DFT results

crystal & case & method & remark & passivation energy gain relative to 3 free H atoms (positive = bound), for charge +2 both with and without the added atoms [eV] \\
\hline
a Ga vacancy with added 3 H near the interface of amorphous SiO2 on amorphous InGaZnO4 & 2.6 Å into the amorphous InGaZnO4 from interface 1 & HSE06 & one site in one model; the defect moves or rebonds away from this site; includes a wider rearrangement of the stack; not checked against measurements & 13.73 \\